First-principles data

* Mg<sub>6</sub>GaBi<sub>3</sub> in Pbam, orthorhombic: r²SCAN+rVV10 electron occupation of the 6p subshell per bismuth atom 4.7, DOS-weighted average of E − E<sub>F</sub> over occupied Bi 6p states -2.79 eV
* Ca6Ag3Ge5 in Cm: r2SCAN electron occupation of the 4d subshell per silver atom 9.8, DOS-weighted average of E − E<sub>F</sub> over occupied Ag 4d states -5.03 eV, electron occupation of the 4s subshell per germanium atom 1.6, DOS-weighted average of E − E<sub>F</sub> over occupied Ge 4s states -8.27 eV, electron occupation of the 4p subshell per germanium atom 3.7, DOS-weighted average of E − E<sub>F</sub> over occupied Ge 4p states -2.12 eV
* Ac<sub>3</sub>Cu<sub>2</sub>CoO<sub>9</sub> in P-3m1, trigonal: r²SCAN+U electron occupation of the 5f subshell per actinium atom 0.4, DOS-weighted average of E − E<sub>F</sub> over occupied Ac 5f states -3.11 eV, electron occupation of the 2p subshell per oxygen atom 4.8, DOS-weighted average of E − E<sub>F</sub> over occupied O 2p states -3.04 eV
* WMo in Fd-3m: r2SCAN electron occupation of the 5d subshell per tungsten atom 4.9, DOS-weighted average of E − E<sub>F</sub> over occupied W 5d states -3.11 eV, electron occupation of the 4d subshell per molybdenum atom 5.2, DOS-weighted average of E − E<sub>F</sub> over occupied Mo 4d states -3.11 eV
* Rh<sub>3</sub>AgZn<sub>4</sub> in P4/mmm, tetragonal: r2SCAN electron occupation of the 4d subshell per rhodium atom 8.8, DOS-weighted average of E − E<sub>F</sub> over occupied Rh 4d states -2.06 eV, electron occupation of the 4d subshell per silver atom 9.9, DOS-weighted average of E − E<sub>F</sub> over occupied Ag 4d states -5.41 eV, electron occupation of the 3d subshell per zinc atom 10, DOS-weighted average of E − E<sub>F</sub> over occupied Zn 3d states -7.03 eV
* aluminium antimonate in Pnc2, orthorhombic: r2SCAN electron occupation of the 2p subshell per oxygen atom 5.1, centroid of the occupied O 2p PDOS (E<sub>VBM</sub> = 0) -2.92 eV
* CaSbO<sub>2</sub>At in Cmcm, orthorhombic: r2SCAN electron occupation of the 5s subshell per antimony atom 1.6, centroid of the occupied Sb 5s PDOS (E<sub>VBM</sub> = 0) -6.91 eV, electron occupation of the 5p subshell per antimony atom 1.6, centroid of the occupied Sb 5p PDOS (E<sub>VBM</sub> = 0) -4.29 eV, electron occupation of the 2p subshell per oxygen atom 5.1, centroid of the occupied O 2p PDOS (E<sub>VBM</sub> = 0) -3.85 eV
* Nb4MoSb4 in I4/m: r2SCAN electron occupation of the 5p subshell per antimony atom 3.3, DOS-weighted average of E − E<sub>F</sub> over occupied Sb 5p states -3.37 eV
* Rb<sub>2</sub>NpO<sub>2</sub>F<sub>4</sub> in C2/m, monoclinic: r²SCAN+U electron occupation of the 2p subshell per oxygen atom 4.4, centroid of the occupied O 2p PDOS (E<sub>VBM</sub> = 0) -2.34 eV, electron occupation of the 2p subshell per fluorine atom 5.6, centroid of the occupied F 2p PDOS (E<sub>VBM</sub> = 0) -2.72 eV
* SrRuAsF in P4/nmm, tetragonal: r2SCAN electron occupation of the 4d subshell per ruthenium atom 7.5, DOS-weighted average of E − E<sub>F</sub> over occupied Ru 4d states -2.29 eV, electron occupation of the 4s subshell per arsenic atom 1.6, DOS-weighted average of E − E<sub>F</sub> over occupied As 4s states -11.61 eV, electron occupation of the 4p subshell per arsenic atom 3.7, DOS-weighted average of E − E<sub>F</sub> over occupied As 4p states -3.81 eV
* TiNiAs in P-62m, hexagonal: r2SCAN electron occupation of the 4p subshell per arsenic atom 3.9, DOS-weighted average of E − E<sub>F</sub> over occupied As 4p states -5.14 eV
* gamma-YPS: r2SCAN electron occupation of the 4d subshell per yttrium atom 1.1, centroid of the occupied Y 4d PDOS (E<sub>VBM</sub> = 0) -2.67 eV, electron occupation of the 3p subshell per silicon atom 0.9, centroid of the occupied Si 3p PDOS (E<sub>VBM</sub> = 0) -3.85 eV, electron occupation of the 2p subshell per oxygen atom 5.1, centroid of the occupied O 2p PDOS (E<sub>VBM</sub> = 0) -2.17 eV
* LaAcCuS<sub>4</sub> in P2<sub>1</sub>/m, monoclinic: r2SCAN electron occupation of the 5f subshell per actinium atom 0.4, DOS-weighted average of E − E<sub>F</sub> over occupied Ac 5f states -2.74 eV, electron occupation of the 3p subshell per sulfur atom 4.6, DOS-weighted average of E − E<sub>F</sub> over occupied S 3p states -3.18 eV
* Fr<sub>2</sub>AuO<sub>2</sub> in I4/mmm, tetragonal: r²SCAN+rVV10 electron occupation of the 5d subshell per gold atom 9.1, DOS-weighted average of E − E<sub>F</sub> over occupied Au 5d states -3.94 eV, electron occupation of the 2p subshell per oxygen atom 5.0, DOS-weighted average of E − E<sub>F</sub> over occupied O 2p states -2.60 eV
* Co<sub>2</sub>AuAl<sub>3</sub> in P4/mmm, tetragonal: r2SCAN electron occupation of the 3d subshell per cobalt atom 8.1, DOS-weighted average of E − E<sub>F</sub> over occupied Co 3d states -2.04 eV, electron occupation of the 5d subshell per gold atom 9.6, DOS-weighted average of E − E<sub>F</sub> over occupied Au 5d states -6.14 eV, electron occupation of the 3p subshell per aluminum atom 2.4, DOS-weighted average of E − E<sub>F</sub> over occupied Al 3p states -4.59 eV
* Cu<sub>3</sub>Ta<sub>7</sub>O<sub>19</sub> in P6<sub>3</sub>/m, hexagonal: r2SCAN electron occupation of the 3d subshell per copper atom 9.7, centroid of the occupied Cu 3d PDOS (E<sub>VBM</sub> = 0) -1.10 eV, electron occupation of the 5d subshell per tantalum atom 2.3, centroid of the occupied Ta 5d PDOS (E<sub>VBM</sub> = 0) -5.80 eV, electron occupation of the 2p subshell per oxygen atom 4.9, centroid of the occupied O 2p PDOS (E<sub>VBM</sub> = 0) -4.55 eV